DFT results

Bi3Se3O2 (space group I4/mmm, no. 139), P = 4 GPa; r2SCAN+D3(BJ); relative volume change -5.180 %
Na2La2SbCl5 (space group I4/mmm, no. 139), P = 2 GPa; DFT (LDA); calculated E_g 0.0 eV
Ta4WMo3 (space group Pmmm, no. 47); DFT-r2SCAN; N(E) within ~0.4 eV of E_F 0.765 states/eV per atom
Ga2TeS (space group P4/mmm, no. 123); AM05; calculated E_g 0.0 eV
PtPdSi2 (space group Fm-3m, no. 225); PET-OMat-S (machine-learned potential); atomic volume 14 A^3/atom
TiMo (space group C2/m, no. 12); DFT-PBEsol; atomic volume 16 A^3/atom
ZnSnS (space group P3m1, no. 156); DFT-r2SCAN; atomic volume 21 A^3/atom
Pt2Ni2CoRu3 (space group I4mm, no. 107); SevenNet-0 (machine-learned potential); heat of formation 0.1 eV/atom